Calculated properties

At the PBE level, Ni3Sb (space group Pmmn) (+2% uniaxial strain along [001]) shows a mean transverse strain of -0.677 %.
According to PBE+D3(BJ), CuSnO2 (space group Imma) has a density of 5.346 g/cm³, a mean distance to the nearest neighbour of 2.029 Å, a lattice constant a of 5.380 Å, a lattice constant b of 5.473 Å, a lattice constant c of 9.040 Å and a mean distance from the Cu site to its 4 nearest neighbours of 1.956 Å.
According to PET-OMat-S (machine-learned potential), ThRu2Si2 (space group I4/mmm) has an elastic constant C44 of 85.85 GPa, a Poisson's ratio (Hill average) of 0.272, a longitudinal speed of sound in a polycrystal of 5.449 km/s, a transverse speed of sound in a polycrystal of 3.051 km/s and an elastic Debye temperature of 390.1 K.
According to PBEsol, Hg2SSe (space group P4/nmm) (remark: doubtful) has an energy of formation of -0.07 eV/atom.